compound, theory, energy of the triplet relative to the quintet [kJ/mol], energy of the singlet relative to the quintet [kJ/mol]
gaseous RuCl2F2, ωB97M-V//ωB97X-D3(BJ), 2.4, 2.2